Calculated properties

bilayer of GaSe-type GaInTe2 (Te-Ga-In-Te from the bottom) on GaSe-type GaInTe2 (Te-In-Ga-Te from the bottom) in AbbA BccB stacking, sites lettered from the bottom, anions in capitals by rev-vdW-DF2 with spin-orbit coupling (remark: not checked against measurements) → mean electrostatic potential at the upper layer's atoms minus the lower's -58.7 mV
amorphous oxide of Ga and Zn in the atomic ratio 1:2, Ga atom (bonded to 4 O; 3.90 Å from the defect) at an O vacancy holding one H (charge -1; as H on metal; the missing O was bonded to 1 Ga and 2 Zn; nearest metals Zn at 1.3 Å, Zn at 2.0 Å, Ga at 2.7 Å, Ga at 3.2 Å and Ga at 3.4 Å) by r2SCAN (remark: not checked against measurements; a learned potential made the glass; metals trap two of the electrons, and in HSE06 such forms are almost never as stable as charge +1; without the cell's charged background, about 0.2 eV higher per unit of positive charge; with the core hole its sign may differ) → initial-state Ga 1s binding-energy shift (relative to its element's mean in the defect-free film) -0.16 eV, initial-state Ga 1s binding-energy shift (relative to the same atom without the defect) 0.08 eV
cubic boron nitride, complex formed by a vacancy on the B sublattice and Si at the B position, charge 0, spin 1, about Cs symmetry, nucleus: B with 4 N at 1.50 to 1.58 Å, 3.09 Å from the atom with the most spin, mean of 2 alike by PBEsol on HSE06 geometries → isotropic ¹¹B hyperfine coupling a -5.33 MHz, axial ¹¹B hyperfine coupling b (A∥ = a + 2b) 0.89 MHz, quadrupole coupling eQVzz/h of ¹¹B -0.61 MHz, net spin on the atom (in its Voronoi cell) -0.002 electrons
amorphous oxide of In and Ga in the atomic ratio 2:1, O atom (neighbours Ga at 1.82 Å (which has 4 O), In at 2.06 Å (6 O), In at 2.06 Å (6 O)), defect-free, quenched sample 7, 1 eV broadening, energy scale calibrated to ZnO's measured peak by r²SCAN with a full core hole (remark: such values missed their lab check; a learned potential made the glass) → onset of the O K-edge absorption (where the cross-section reaches 0.25 Mb) 531.64 eV, centroid of the O K-edge absorption (over 528 to 548 eV) 539.20 eV, peak energy of the O K-edge absorption (1st of 4 peaks) 533.6 eV, peak energy of the O K-edge absorption (2nd of 4 peaks) 535.9 eV, peak energy of the O K-edge absorption (3rd of 4 peaks) 541.0 eV, peak energy of the O K-edge absorption (4th of 4 peaks) 547.3 eV
B at the Σ = 5 (210)[001] symmetric tilt grain boundary in bcc W, substituting for W, 1.11 solute atoms per nm² by PBEsol+SOC + Landauer transport (remark: the same calculation in r2SCAN missed its lab check on pure metals' clean boundaries; the solute changed the boundary's structure; the functionals differ widely on the added resistance; may not be converged) → specific resistance added to the clean boundary's -0.17 fΩ m², specific resistance 1.42 fΩ m², mean electron reflection probability 52.9 %, Landauer conductance per area 0.3732 ×10¹⁵ S/m²
diamond cubic elemental silicon (space group Fd-3m, cubic), Bi at a substitutional site, charge 0, spin 1/2, about Td symmetry by PBEsol on HSE06 geometries (remark: the cell is far too small for this state) → net spin on all the Bi atoms 0.01 electrons, net spin on all the Si atoms 0.99 electrons
amorphous HfO2 bearing 6.7 fluorine atoms per square nanometer, surface Hf atom (bonded to 3 O and 2 F, and to F of the adsorbate; 3.4 Å below the adsorbate-free surface's top heavy atom) beside reacted NF3 (split into NO (with O from the slab, with no bond to the surface) and 3 × F (on Hf)), coverage 0.84 per nm² by r²SCAN+rVV10 (remark: one small patch, and a learned potential made the glass; the surface is metastable, as it has a lower form; other products may be lower) → shortest bond length Hf-O 1.97 Å, longest bond length Hf-O 2.02 Å, shortest bond length Hf-F 2.08 Å, longest bond length Hf-F 2.14 Å, bond length Hf-F (to the adsorbate) 2.16 Å
rutile (titanium(IV) oxide), complex formed by a vacancy on the O sublattice and Mg at the Ti position, charge +1, spin 1/2, about C1 symmetry, nucleus: Ti with 5 O at 1.75 to 1.99 Å, 1.99 Å from the atom with the most spin by HSE06 (remark: this charge is never the stable one) → isotropic ⁴⁷Ti hyperfine coupling a 4.99 MHz, axial ⁴⁷Ti hyperfine coupling b (A∥ = a + 2b) -0.19 MHz, quadrupole coupling eQVzz/h of ⁴⁷Ti 54.9 MHz, field-gradient asymmetry η 0.03, net spin on the atom (in its Voronoi cell) -0.031 electrons, net s spin on the atom (in its PAW sphere) -0.002 electrons
ferroelectric orthorhombic (Pca2_1) Hf0.5Zr0.5O2(001) sandwiched between short-circuited Si-terminated CoSi2(001) electrodes, 8 cation planes thick, ordered alloy, fluorite-type CoSi2 strained to fit the film, abrupt single-domain model, polarization counted from cubic fluorite, with 1/2 O removed for each outermost cation at its top interface, at the top electrode by LDA on r²SCAN+rVV10 geometries (remark: the same calculation in r2SCAN+rVV10 missed its lab check; the electrode is strained by up to 5.1%; includes any change in the interface's bonding) → change in the electron barrier on polarization switching (pointing away from the electrode minus toward it) 0.38 eV
breaking of the Sn-O bond in a cluster model of SnO, Sn(OH)-OSnOH, on reaction with HCl in the aqueous phase, 3 further explicit waters, etchant at 1 mol/L, its parts already together, a path on which the metal first binds the new group by PBE0-D3(BJ)/SMD//B3LYP-D4 (remark: this method missed its lab check; includes the metal's uptake of water; the metal may hold too few waters; forms with a further bridge, which can be much lower, were left out) → Gibbs energy of the reactant complex relative to the separated reactants (25 °C) -117.2 kJ/mol, Gibbs energy of the first transition state relative to the separated reactants (Sn-Cl forms, Sn-O breaks and H transfer, 25 °C) -110.5 kJ/mol, Gibbs energy of the intermediate relative to the separated reactants (with the bond whole and a new group other than water on the metal, 25 °C) -124.1 kJ/mol, Gibbs energy of the product complex relative to the separated reactants (25 °C) -110.0 kJ/mol
NH4⁺-assisted Ge–Si cleavage by aqueous HF2⁻ in the Ge(SiH3)3-SiH3 model of SiGe, 3 further explicit waters, etchant at 1 mol/L, its parts already together, direct path with no adduct by ωB97M-V/SMD//B3LYP-D4 (remark: this method missed its lab check; ωB97M-V's barriers for Ge and SiGe are far above those from measured etch rates) → Gibbs energy barrier at 25 °C (largest rise from the reactants or any minimum reached first) 183.2 kJ/mol, log10 of the Eyring rate per bond in s⁻¹ (25 °C, 1 mol/L of preassociated etchant) -19.3
hydroxylated α-Al2O3(0001), with 15.3 bridging OH per nm², band of the bend of OH bonded to two Al (the 2nd highest in wavenumber of 4 such; 2 modes per cell) at the reacting site before the step Ru(chd)(CO)3 → Ru(chd)(CO)2* + CO (chd = 1,3-cyclohexadiene), 1.4 nm² cell by PBEsol (remark: such values missed their lab check in r2SCAN+rVV10) → harmonic wavenumber (intensity-weighted mean) 894 cm-1
ZnInGaO4 (space group R3m), As on O's site, ordered model, (1 Ga + 3 Zn)-coordinated O site, neutral, 1 unpaired electron, 1e20 defects/cm³ by PBEsol (partly with r²SCAN force constants) + T-matrix and Boltzmann transport (remark: the same calculation in r2SCAN missed its lab check; leaves out scattering by the defect's spin or reorientation; the real, disordered material conducts heat much less well) → mean phonon-defect scattering rate (0.5 THz) 0.24 ns⁻¹, mean phonon-defect scattering rate (1 THz) 7.0 ns⁻¹, mean phonon-defect scattering rate (1.5 THz) 130 ns⁻¹, mean phonon-defect scattering rate (2 THz) 180 ns⁻¹, mean phonon-defect scattering rate (3 THz) 110 ns⁻¹, mean phonon-defect scattering rate (4 THz) 77 ns⁻¹
(Zn, Ta) co-doped BaZrO3 perovskite (1 Zn and 2 Ta on Zr sites per 8 f.u.), lowest arrangement found, stress-free, space group P4/m, pseudocubic axes a ≤ b ≤ c by LDA (remark: not checked against measurements) → lattice constant a 4.104 Å, lattice constant b 4.112 Å, lattice constant c 4.112 Å, volume per formula unit 69.39 Å³, mean bond angle at the anions that join octahedra 174.4 degrees
Ni2Si (space group Pnma), Co2Si-type structure, axes b < a < c, in shear on (010) along [100], other stresses relaxed by r2SCAN → strain energy (at 1.4% shear strain) 0.5 meV/atom, strain energy (at 3.5% shear strain) 3.4 meV/atom, strain energy (at 7% shear strain) 12.9 meV/atom, strain energy (at 10.5% shear strain) 26.8 meV/atom, strain energy (at 11.4% shear strain) 30.5 meV/atom, strain energy (at 12.2% shear strain) 34.3 meV/atom
amorphous In-Ga-Zn oxide (In:Ga:Zn = 3:2:1), O atom (of a hydroxyl; neighbours Ga at 2.04 Å (which has 5 O), In at 2.22 Å (6 O), In at 2.41 Å (6 O); H at 0.972 Å; 0.97 Å from the defect) at interstitial H (charge +1; as a hydroxyl; nearest metals Ga at 2.5 Å, In at 2.6 Å, In at 2.8 Å, In at 3.1 Å and In at 3.3 Å), 1 eV broadening, energy scale calibrated to ZnO's measured peak by LAK with a full core hole on r²SCAN geometries (remark: not checked against measurements; a learned potential made the glass) → peak cross-section of the O K-edge absorption (1st of 3 peaks) 1.44 Mb, peak cross-section of the O K-edge absorption (2nd of 3 peaks) 0.80 Mb, peak cross-section of the O K-edge absorption (3rd of 3 peaks) 0.69 Mb